rVV10 gives TlHCl2 (No. 11) a hole mass (harmonic mean over directions) of 0.919 m_e, a shear modulus (Hill average) of 4.68 GPa, a Young's modulus (Hill average) of 12.51 GPa and a Poisson's ratio (Hill average) of 0.337. hybrid DFT (HSE06) gives the Ru_{Cu} defect (next to 4 Al and 4 Cu) in D03 Cu3Al (1 out of 24) a density of states within about 0.4 eV of the Fermi level of 0.190 states/eV per atom. DFT (LDA) predicts that a neutral C vacancy (site 3 of 3) in Hf7TiC8 (C2/m) (32-atom cell) has a density of states within about 0.4 eV of the Fermi level of 0.179 states/eV per atom. hybrid DFT (HSE06) predicts that AgMnO4 (No. 14) has a formation energy of -0.5 eV/atom. hybrid DFT (HSE06) gives the (11-20) surface of ZnBi2O6 (P-31m) (10.9 Å film) a mean distance to the nearest neighbour of 2.016 Å, a distance between the film's outermost nuclei of 10.37 Å and a shortest distance between two atoms of 1.886 Å. r2SCAN-L gives LaLuO3 (No. 12) (remark: doubtful) a hole mass (harmonic mean over directions) of 2.347 m_e. SevenNet-0+D3(BJ) (machine-learned potential) predicts that Na5HCl3F (No. 8) has a formation energy of -1.8 eV/atom. hybrid DFT (HSE06) predicts that a neutral Ge vacancy (site 3 of 7) in SnGe13 (Imm2) (28-atom cell) (remark: doubtful: a label or description may not fit the structure that was computed) has a density of states within about 0.4 eV of the Fermi level of 0.179 states/eV per atom. PET-OMat-S (machine-learned potential) gives the (110) surface of RbUAuTe3 (Cmcm) (12.5 Å film) a surface energy of 0.3 J/m2. DFT (r2SCAN) predicts that the (010) surface plane of RaCoN3 (No. 12) (film thickness 6.7 Å) has a calculated band gap of 0.0 eV. r2SCAN+SOC predicts that the (110) surface plane of AuAg4 (No. 139) (film thickness 6.1 Å) has a work function of 4.4 eV. MS0 predicts that Nb2AlC MAX phase (No. 194) has a volume of 14 Å³/atom. DFT (r2SCAN) gives the (001) surface plane of roterbärite (CuPdBiSe3) (film thickness 6.7 Å) an electron affinity of 4.5 eV. r2SCAN+D3(BJ) predicts that the Va_{P}^{×} defect (site 1 of 4) in InGa5P6 (No. 25) (periodic cell with 24 atoms) (remark: doubtful: the moment doesn't fit the electron count, so bands are partly filled on this k-mesh) has a net spin moment of the cell of 0.889 μB and a largest spin moment on one atom of 0.101 μB. HSE06+D3(BJ) predicts that a 2D sheet of Hf2TaS4Se2 (No. 12) (2 ML) has a work function of 5.2 eV. DFT (r2SCAN) gives a neutral Mg vacancy in LiMgFeO3 (C2) (36-atom cell) a mean outward shift of the defect site's first shell of neighbours of 0.137 Å and a largest shift of a host atom of 0.238 Å. r2SCAN+rVV10 predicts that the (001) surface of CaLaCuTe3 (P21/m) (9.6 Å film) has an ionization potential of 4.7 eV. MGGAC predicts that the (110) surface plane of full-Heusler MgPd2Sb (film thickness 11.4 Å) has a work function of 4.4 eV. DFT (r2SCAN) gives a neutral Ni vacancy (site 2 of 5) in VNi14Ge (P4/mmm) (32-atom cell) (remark: doubtful) a mean outward shift of the defect site's first shell of neighbours of -0.021 Å and a largest shift of a host atom of 0.038 Å. hybrid DFT (HSE06) predicts that the (100) surface plane of CdZn4Te5 (No. 82) (film thickness 14.6 Å) has an ionization potential of 5.8 eV. DFT-PBEsol predicts that Ba2CaMg3 (No. 123) has a formation energy of -0.1 eV/atom. HSE12s predicts that the (11-20) surface plane of BaTiH4 (No. 166) (film thickness 3.4 Å) (remark: doubtful) has an electron affinity of 1.5 eV. r2SCAN+rVV10 predicts that the (10-10) surface plane of Nb2CuAl3 (No. 194) (film thickness 4.4 Å) (remark: doubtful: the k-mesh, or the interpolation on it, may be too coarse) has a work function of 4.3 eV. r2SCAN+D3(BJ) predicts that Mg2Ag2BiSb (Imma) (remark: doubtful: the cell and its end members may not have kept one structure) has an energy of mixing from MgAgBi and MgAgSb in the P4/nmm structure of 5.904 meV/atom.